{"compound": "rhombohedral Cd₂PF", "space_group": "R3̄m, No. 166", "method": "DFT (PBEsol)", "length of lattice vector a [Å]": 3.982, "lattice parameter c [Å]": 15.39, "mass density [g/cm³]": 6.478, "average nearest-neighbour interatomic distance [Å]": 2.632, "minimum first-shell coordination distance d_min of F [Å]": 2.633, "longest F bond length in the first coordination shell [Å]": 2.633}
{"compound": "hexagonal LuGaO₃", "space_group": "P6₃/mmc, No. 194", "method": "DFT (PBEsol)", "length of lattice vector a [Å]": 3.418, "lattice parameter c [Å]": 11.56, "mass density [g/cm³]": 8.310, "average nearest-neighbour interatomic distance [Å]": 1.980, "minimum first-shell coordination distance d_min of O [Å]": 1.907, "longest O bond length in the first coordination shell [Å]": 1.973, "measured": "LuGaO3 (phase not stated): density = 8.8 g/cm³"}